{"formula": "V_O–2H complex near the interface of the HfO2/SiO2 stack with Si0.75Ge0.25(001) strained to Si", "case": "in amorphous SiO2, 1.3 Å from interface 1, where SiO2 meets the top (001) surface of Si0.75Ge0.25", "xc": "DFT (r2SCAN)", "remark": "one site in one model; not checked against measurements", "binding energy (positive if bound) relative to 2 separate atoms of interstitial H 1.2 Å into the amorphous SiO2 (Fermi level at the VBM of Si0.75Ge0.25) [eV]": 1.59, "binding energy (positive if bound) relative to 2 separate atoms of interstitial H 1.2 Å into the amorphous SiO2 (Fermi level at mid-gap of Si0.75Ge0.25) [eV]": 1.02, "binding energy (positive if bound) relative to 2 separate atoms of interstitial H 1.2 Å into the amorphous SiO2 (Fermi level at the CBM of Si0.75Ge0.25) [eV]": 0.45}